Simulation summary

Zn4RbSbAs2 (R-3m, No. 166) by r2SCAN => net magnetic moment 0.00 μB per atom
RhNiF7 (P-1, No. 2) by r2SCAN+U => net magnetic moment 0.44 μB per atom
La2CoRuO6 (R-3) by r2SCAN+U (remark: the magnetic order is undecided) => net magnetic moment 0.00 μB per atom
CaMo6Se2S6 (R-3) by r2SCAN (remark: the magnetic order is undecided) => net magnetic moment 0.10 μB per atom
IrCoEuAs2 (I-4m2, No. 119) by r2SCAN => net magnetic moment 0.00 μB per atom
Pd7GdB2 (C222, No. 21) by r2SCAN (remark: the magnetic order is undecided) => net magnetic moment 0.00 μB per atom
anhydrite (CaSO4) (Cmcm) by r2SCAN => net magnetic moment 0.00 μB per atom
UPa3 (I4/mmm, No. 139) by PBE => net magnetic moment 0.00 μB per atom